Calculated properties

r²SCAN+rVV10 gives Pb2AuI7 (P-1, No. 2) an effective mass of electrons along the crystallographic c axis of 0.27 m_0, an effective electron mass along a direction 16° from [010] of 5.0 m_0 and an effective electron mass at 6° to the a* axis of 12 m_0.
r²SCAN gives Ba2PaN3 (C2/m, No. 12) an effective electron mass at 10° to the a* axis of 0.62 m_0, an electron effective mass m_e* along the b direction of 1.5 m_0 and an electron effective mass in a direction tilted 10 degrees from the c axis of 1.5 m_0.
r²SCAN+U+rVV10 predicts that manganese tetrafluoride (MnF4) (Cmce, No. 64) has an effective mass of electrons along the crystallographic c axis of 1.7 m_0 and an electron effective mass along a of 1.7 m_0.
r²SCAN+rVV10 gives C13H12Cl2N4OS (P-1, No. 2) an electron effective mass at 10° from the a axis of 3.9 m_0, an electron mass 21° off the [01−1] direction of 17 m_0 and an electron mass 14° off the [011] direction of 31 m_0.
r²SCAN predicts that barium metaniobate (BaNb2O6) (C2221, No. 20) has an electron effective mass along a of 0.57 m_0, an effective mass of electrons along the crystallographic c axis of 7.8 m_0 and an electron effective mass m_e* along the b direction of 8.4 m_0.
r²SCAN+rVV10 gives Mg(BC4N4)2·2H2O (I-42d, No. 122) an effective mass of electrons in the (001) plane of 4.8 m_0 and an effective mass of electrons along the crystallographic c axis of 25 m_0.
r²SCAN+U+rVV10 gives MnGaCl5 (C2/c, No. 15) an electron effective mass in a direction tilted 6 degrees from the c axis of 0.53 m_0, an effective electron mass at 6° to the a* axis of 0.62 m_0 and an electron effective mass m_e* along the b direction of 0.73 m_0.
r²SCAN predicts that La2Si3O9 (C2/m, No. 12) has an electron effective mass m_e* along the b direction of 4.3 m_0 and an electron mass 27° off the [101] direction of 15 m_0.
r²SCAN predicts that La4Au3O4Cl (Amm2, No. 38) has an electron effective mass along a of 0.39 m_0, an electron effective mass m_e* along the b direction of 1.6 m_0 and an effective mass of electrons along the crystallographic c axis of 5.6 m_0.
r²SCAN+rVV10 gives P4N4Cl8 (P42/n) an effective mass of electrons in the (001) plane of 1.5 m_0 and an effective mass of electrons along the crystallographic c axis of 1.9 m_0.
r²SCAN gives BaCe2NpN5 (Immm) an electron effective mass along a of 9.8 m_0.
r²SCAN+rVV10 gives LaBr2F (R3m, No. 160) an effective mass of electrons in the (001) plane of 44 m_0 and an effective mass of electrons along the crystallographic c axis of 40 m_0.
r²SCAN+rVV10 predicts that C12H13Br2N3Pd (P-1, No. 2) has an electron effective mass m_e* along the b direction of 1.2 m_0.
r²SCAN+U predicts that Ba3CoO5 (I4/mcm) has an effective mass of electrons in the (001) plane of 4.6 m_0.
r²SCAN predicts that CsNa(BF4)2 (R-3, No. 148) has an effective mass of electrons in the (001) plane of 0.61 m_0 and an effective mass of electrons along the crystallographic c axis of 0.58 m_0.
r²SCAN+U+rVV10 predicts that InCrF4 (C2/m, No. 12) has an effective mass of electrons along the crystallographic c axis of 5.1 m_0, an electron effective mass m_e* along the b direction of 5.5 m_0 and a conduction-band effective mass along the bc-plane normal of 39 m_0.
r²SCAN+rVV10 gives RaIF (P4/nmm) an effective mass of electrons in the (001) plane of 0.37 m_0 and an effective mass of electrons along the crystallographic c axis of 0.93 m_0.
r²SCAN predicts that SrLa2PtO6 (P21/c, No. 14) has an electron effective mass m_e* along the b direction of 1.4 m_0, an electron effective mass along a of 2.4 m_0 and an electron effective mass perpendicular to the ab plane of 3.0 m_0.
r²SCAN+rVV10 predicts that C30H28Cu2N6O12 (P-1, No. 2) has an electron mass 24° off the [1−10] direction of 45 m_0.
r²SCAN gives MgReF6 (R-3, No. 148) an effective mass of electrons in the (001) plane of 34 m_0.
r²SCAN+rVV10 gives BaInSb (P3m1, No. 156) an effective mass of electrons in the (001) plane of 0.27 m_0 and an effective mass of electrons along the crystallographic c axis of 0.95 m_0.
r²SCAN+U gives K3MoF8 (C2/c, No. 15) an electron effective mass m_e* along the b direction of 42 m_0 and an electron effective mass at 4° from the a axis of 43 m_0.
r²SCAN+U predicts that Ra2MnNbO6 (I4/mmm, No. 139) has an effective mass of electrons in the (001) plane of 0.34 m_0.
r²SCAN gives AgGaAl4S8 (P-42m, No. 111) an effective mass of electrons in the (001) plane of 0.58 m_0 and an effective mass of electrons along the crystallographic c axis of 1.4 m_0.